A sheet of Mo2S2SeTe (+1.6% biaxial strain in its plane) was studied in MGGAC, where its calculated lowest direct bandgap equals 1.388 eV.

Within PBEsol, intermetallic Mn5Co in P-62m, no. 189 (+3% [0001]/[11-20] shear strain) is found to have an optical reflectance for 589 nm light of 72.74 %, a refractive index at 589 nm of 4.893, an extinction coefficient at 589 nm of 6.089, a refractive index at 193 nm of 0.898 and an extinction coefficient at 193 nm of 2.066.

gamma-TiCu in P4/nmm was studied in PBEsol, where its average DOS within approximately ±0.2 eV of the Fermi level equals 0.603 states/eV per atom and its average band velocity magnitude at E_F equals 3.927 10⁵ m/s.

ordered CoSi0.5Ge0.5 in Cm, no. 8 (uniaxial strain ∥ [001]: -1.6%) was studied in PBEsol, where its average DOS within approximately ±0.2 eV of the Fermi level equals 0.560 states/eV per atom, its E_strained − E_unstrained equals 3.248 meV atom⁻¹ and its uniaxial stress σ (positive in tension) equals -5.292 GPa.

intermetallic RuCoNi in P3m1, no. 156 was studied in SevenNet-0 (machine-learned potential), where its lowest Γ-point phonon frequency excluding acoustic modes (imaginary reported as negative) equals 45.61 cm-1.

Within TASK, Al8As7Sb in R3 is found to have a calculated band gap of 1.1 eV.

ordered Mg0.5Zn0.5Pd in Pm-3m, no. 221 was studied in LDA (remark: doubtful: it includes the strain energy of another functional's geometry), where its energy per atom referenced to the Fm-3m atomic arrangement equals 5.629 meV atom⁻¹.

Within SevenNet-l3i5 (machine-learned potential), intermetallic CaMg2Pt in Cmcm, no. 63 is found to have a lowest Γ-point phonon frequency excluding acoustic modes (imaginary reported as negative) of 49.66 cm-1.